{"formula": "NbSnS4", "sg": "P3m1", "case": "neutral Sn interstitial, 24-atom cell, from the pure elements", "xc": "PET-MAD-S 1.6 (machine-learned potential)", "remark": "doubtful: it includes the strain energy of another functional's geometry", "defect formation energy [eV]": 0.9}
{"formula": "zinc-blende GaAs", "sg": "F4̄3m, #216", "case": "Asᵢ (q = 0), 32-atom simulation cell, As-rich chemical potentials", "xc": "LDA", "remark": "doubtful: it includes the strain energy of another functional's geometry", "defect formation energy [eV]": 3.1}